First-principles data

When monoclinic GaInF4 [C2/c, No. 15] is calculated with r²SCAN shifted to the HSE06 gap, the long-wavelength refractive index is 1.76, the ε∞ is 3.09, the refractive index n (λ = 589 nm) is 1.82, the static electronic birefringence is 0.106, the optical anisotropy Δn (589 nm) is 0.145 and the Abbe no. is 16. When CuZn(SO4)2 [P21/c] is calculated with r²SCAN shifted to the HSE06 gap, the long-wavelength refractive index is 1.71, the ε∞ is 2.92, the refractive index n (λ = 589 nm) is 1.73, the static electronic birefringence is 0.083, the optical anisotropy Δn (589 nm) is 0.103 and the Abbe no. is 33. When tetragonal TiRb2I2Cl4 [I4/mmm, No. 139] is calculated with r²SCAN+rVV10 shifted to the HSE06 gap, the long-wavelength refractive index is 2.03, the ε∞ is 4.14, the refractive index n (λ = 589 nm) is 2.26, the static electronic birefringence is 0.148, the optical anisotropy Δn (589 nm) is 0.237 and the direct absorption edge (α = 1 μm⁻¹) is 2.50 eV. When triclinic TlC3H2Se [P-1, No. 2] is calculated with r²SCAN shifted to the HSE06 gap + SOC, the long-wavelength refractive index is 2.49, the ε∞ is 6.22, the refractive index n (λ = 589 nm) is 3.03, the static electronic birefringence is 0.113, the optical anisotropy Δn (589 nm) is 0.290 and the direct absorption edge (α = 1 μm⁻¹) is 1.99 eV. We ran r²SCAN shifted to the HSE06 gap on monoclinic SrEuCN2Cl2 [Cm, No. 8] and found that its long-wavelength refractive index is 1.79, its ε∞ is 3.20, its refractive index n (λ = 589 nm) is 1.83, its static electronic birefringence is 0.218, its optical anisotropy Δn (589 nm) is 0.236 and its Abbe no. is 22. We ran r²SCAN shifted to the HSE06 gap on trigonal TiBiAcO6 [P-31c, No. 163] and found that its long-wavelength refractive index is 2.12, its ε∞ is 4.50, its refractive index n (λ = 589 nm) is 2.21, its static electronic birefringence is 0.138, its optical anisotropy Δn (589 nm) is 0.173 and its Abbe no. is 16. When monoclinic AlBiO3 [C2/c, No. 15] is calculated with r²SCAN shifted to the HSE06 gap + SOC, the long-wavelength refractive index is 2.40, the ε∞ is 5.76, the refractive index n (λ = 589 nm) is 2.52, the static electronic birefringence is 0.051, the optical anisotropy Δn (589 nm) is 0.069 and the Abbe no. is 15. When orthorhombic ZnCdCs2P2 [Ibam, No. 72] is calculated with r²SCAN+rVV10 shifted to the HSE06 gap, the long-wavelength refractive index is 2.80, the ε∞ is 7.85, the refractive index n (λ = 589 nm) is 3.27, the static electronic birefringence is 0.238, the optical anisotropy Δn (589 nm) is 0.488 and the direct absorption edge (α = 1 μm⁻¹) is 1.84 eV. We ran r²SCAN shifted to the HSE06 gap on monoclinic KGdB4H16 [P21/c, No. 14] and found that its long-wavelength refractive index is 1.62, its ε∞ is 2.63, its refractive index n (λ = 589 nm) is 1.64, its static electronic birefringence is 0.032, its optical anisotropy Δn (589 nm) is 0.033 and its Abbe no. is 44. We ran r²SCAN+rVV10 shifted to the HSE06 gap on orthorhombic AlAuTe2 [Pccm, No. 49] and found that its long-wavelength refractive index is 2.80, its ε∞ is 7.86, its refractive index n (λ = 589 nm) is 3.19, its static electronic birefringence is 0.310, its optical anisotropy Δn (589 nm) is 0.452 and its direct absorption edge (α = 1 μm⁻¹) is 2.05 eV. When cubic PtCa8N4 [F-43m, No. 216] is calculated with r²SCAN shifted to the HSE06 gap, the long-wavelength refractive index is 3.37, the ε∞ is 11.4, the refractive index n (λ = 589 nm) is 2.56, the direct absorption edge (α = 1 μm⁻¹) is 0.89 eV, the calculated absorption onset relative to the band gap is 0.12 eV and the direct absorption edge (α = 10 μm⁻¹) is 0.99 eV. We ran r²SCAN+rVV10 shifted to the HSE06 gap on trigonal Al2Mg2Te2Se3 [P-3m1, No. 164] and found that its long-wavelength refractive index is 2.48, its ε∞ is 6.14, its refractive index n (λ = 589 nm) is 2.64, its static electronic birefringence is 0.010, its optical anisotropy Δn (589 nm) is 0.010 and its Abbe no. is 12.